Compound, Symmetry, Case, Theory, Theoretical HOMO-LUMO gap [eV]
indium selenide (InSe3), "P1, triclinic", "Bi_Se (site 6 of 6), Bi doping level: 8.33%", r²SCAN+D3(BJ), 0.000